Calculated properties

Task: estimate the HSE06 hybrid DFT result for Ni_W + H adatom pair in a suspended 2H-WS$_2$ monolayer (remark: such sites, shapes and spins missed their lab check).
Answer: nearest-neighbour Ni–S distance in charge state +1 2.20 Å, net Bader charge of Ni in the +1 charge state 0.51 e, nearest-neighbour H–S distance in charge state +1 1.35 Å, h_H above the outer atomic plane (q = +1) 1.16 Å, net Bader charge of H in the +1 charge state 0.03 e and nearest-neighbour Ni–S distance in charge state 0 2.28 Å